We ran r2SCAN on CaFe2O4-type BaHo2O4 and found that its theoretical density is 8.23 g/cm³ and its energy above the lowest-energy combination of other phases is -21 meV per atom.
We ran r2SCAN on hexagonal YbCuSb (P63/mmc, #194) and found that its room-temperature resistivity is 25 μΩ·cm.
When PbP (P-3m1) is calculated with LDA, the magnetic moment per atom is 0.0 μ_B/atom.
We ran r2SCAN on monoclinic Cs2Y2W3O13 (C2/c, #15) (remark: without LO-TO splitting) and found that its top zone-centre optical mode is 973 1/cm.
We ran r2SCAN on Li2Be2SbAs (P-4m2) and found that its theoretical density is 4.15 g/cm³, its energy above the lowest-energy combination of other phases is 65 meV per atom and its cohesive energy per atom is 3.09 eV atom⁻¹.
When orthorhombic Ra2SrCl6 (Immm, #71) is calculated with r2SCAN, the high-frequency relative permittivity is 2.77.
We ran strained cells' stresses (r2SCAN+rVV10) on pyrite-type MgTe2 (Pa-3) and found that its longitudinal elastic stiffness given to AMSET is 79 GPa.
We ran r2SCAN+rVV10 on rhombohedral InGaSbSe2 (R-3m, #166) and found that its calculated band gap is 0.1 eV.